DFT results

We ran DFT (r2SCAN) on Al₄PtPd₅Ca₂ in Cmmm and found that its volume is 18 A^3/atom.

When Co₅AlNb₂ in C222 is calculated with DFT (r2SCAN), the volume is 13 A^3/atom.

We ran DFT (PBEsol) on Ga₄PBiSb₂ in P-42m and found that its volume is 27 A^3/atom.

We ran hybrid DFT (HSE06) on Au₂BaSiSe₄ in I222 and found that its volume is 28 A^3/atom.